r²SCAN predicts that Ta2Sn (I4/mmm) has an a of 3.543 angstrom, a lattice parameter c of 9.065 angstrom, a mass density of 14.02 g cm⁻³, a ⟨d_NN⟩ of 2.895 angstrom and a minimum distance between any two atoms of 2.864 angstrom.

r²SCAN+D3(BJ) gives a freestanding sheet of Sn2Se3 (R-3m) (1-layer) a heat of formation of -0.37 eV per atom.

TM predicts that a (10-10)-oriented surface of Fr3OI (P63/mmc) (film 21.1 angstroms in thickness) has a calculated bandgap energy of 1.34 eV.

GGA-PBEsol gives a (11-20)-oriented surface of MoNiCu (P-6m2) (film 8.2 angstroms in thickness) an E_surf of 2.80 J m-2.

PET-OMAD-S (machine-learned potential) predicts that a (100)-oriented surface of SiS2 (Pna21) (film 11.7 angstroms in thickness) has an E_surf of 0.66 J m-2.

r²SCAN+rVV10 gives the point defect Fe_Co (site 4 of 4) in TiTaNb2Co8 (P3m1) (1 out of 24) (remark: doubtful) a density of states N(E) averaged over approximately E_F ± 0.4 eV of 1.207 states/eV per atom, a spin polarization near E_F of -19.15 %, a total spin magnetic moment of the cell of 36.6 Bohr magnetons and a highest spin magnetic moment among all atomic sites of 2.623 Bohr magnetons.

r²SCAN gives a (010) film of FrNa2Bi (about 8 Å thick (on the ordered crystal's own axes), with Li for the outermost Na) an E_vac − E_VBM of 3.29 eV.

HSEsol+SOC predicts that LaOs2Cu2C (P4/mmm) has a calculated bandgap energy of 0.00 eV.

WC gives HfZrZn2Ga4 (I4/mmm) a density of states N(E) averaged over approximately E_F ± 0.4 eV of 0.268 states/eV per atom.

DFT-LDA gives Sr2Cu4GeP3 (P-4m2) a density of states N(E) averaged over approximately E_F ± 0.4 eV of 0.299 states/eV per atom.

DD-RSH-CAM predicts that NaCaVO4 (Cmcm) has a calculated maximum bandgap in the neighbourhood of the Fermi energy of 7.648 eV and a calculated energy gap between occupied and unoccupied states of 7.648 eV.

DD-r²SCANH gives a neutral K vacancy (site 1 of 2) in K3Nb2BiO9 (P-3m1) (30-atom cell) a calculated energy gap between occupied and unoccupied states of 0.000 eV, a total spin magnetic moment of the cell of 1 Bohr magnetons and a highest spin magnetic moment among all atomic sites of 0.139 Bohr magnetons.

r²SCAN gives the neutral point defect V_Si in NbSi (P213) (calculated in a cell of 32 atoms) an average nearest-neighbor outward relaxation at the defect site of -0.016 angstrom and a max. displacement of host atoms of 0.091 angstrom.

MVS predicts that the neutral point defect V_Nb (4-fold site) in Nb2W2S7Te (P1) (calculated in a cell of 24 atoms) has a density of states N(E) averaged over approximately E_F ± 0.4 eV of 0.337 states/eV per atom.

GGA-PBEsol gives a (11-20)-oriented surface of BaTlAs (P3m1) (film 11.5 angstroms in thickness) a calculated lowest direct band-gap energy E_dir of 0.843 eV.

GGA-PBEsol gives a film with its surfaces parallel to the (110) planes of NbVMn2 (around 10 angstroms thick, outermost manganese swapped out for rhenium) a ⟨d_NN⟩ of 2.525 angstrom, a geometric thickness (center to center of the outermost atoms) of 8.847 angstrom and a substituent–host NN distance in the slab of 2.518 angstrom.

GGA-PBEsol predicts that Ti5In2Sn (I4/mmm) has a B_0 of 116 GPa.

r²SCAN predicts that the point defect Al_Si in YAu2Si2 (I4/mmm) (1 out of 10) has a ΔE_sub of -0.35 eV.

GGA-PBEsol predicts that Y2Ag (P-62m) has a density of states N(E) averaged over approximately E_F ± 0.4 eV of 0.983 states/eV per atom.

HSEsol predicts that Sn2Si6C7Ge (R3m) has a density of states N(E) averaged over approximately E_F ± 0.4 eV of 0.079 states/eV per atom.

SevenNet-l3i5 (machine-learned potential) gives HfTaMn2 (Fm-3m) an atomic volume of 15.1 Å3/atom.

optB88-vdW gives a neutral Y-on-Sc antisite in YSc2InN (P4/mmm) (30-atom cell, from the pure elements) (remark: doubtful: it includes the strain energy of another functional's geometry) an E_f of 0.28 eV.

SCAN predicts that the point defect Si_P (next to 3 Al and 1 In) in InAl2P2Sb (P3m1) (25% Si doping) has a density of states N(E) averaged over approximately E_F ± 0.4 eV of 0.163 states/eV per atom.

GGA-PBEsol predicts that a (100)-oriented surface of In3P2As (Pmn21) (film 4.2 angstroms in thickness) has a calculated bandgap energy of 1.65 eV.